When the dissociation step *IrH(PF₃)₄ → *IrH(PF₃)₃ + *PF₃ on O/Ir(111) with 5.0 O atoms per nm² already on the surface (in-plane cell area 1.61 nm²) is calculated with harmonic transition-state theory on RPBE//rev-vdW-DF2 (remark: the saddle is mainly another motion than the bond's breaking; may be too fast, as any rise to the separated fragments isn't counted; the reactant is unbound in this method, so this means little), the log10 of the rate constant of the forward reaction in s⁻¹ at 200 °C is -9.9, the log10 of the rate constant of the forward reaction in s⁻¹ at 300 °C is -6.3 and the log10 of the rate constant of the forward reaction in s⁻¹ at 400 °C is -3.7.
We ran harmonic transition-state theory on optB88-vdW//rev-vdW-DF2 on the surface reaction MoOI₃_ads → MoI₃_ads + O_ads on tetragonal MoSi₂(110) terminated by both Mo and Si atoms (remark: the same calculation in rev-vdW-DF2 missed its lab check on barriers; the barrier may be far too high, as the top wasn't joined to the reactant; no saddle, as the path falls straight to the products) and found that its log10 of the rate constant of the forward reaction in s⁻¹ at 200 °C is 4.1, its log10 of the rate constant of the forward reaction in s⁻¹ at 300 °C is 5.5, its log10 of the rate constant of the forward reaction in s⁻¹ at 400 °C is 6.5 and its common logarithm of the rate constant of the back reaction in s⁻¹ per site, at 300 °C and unit coverages is 7.4.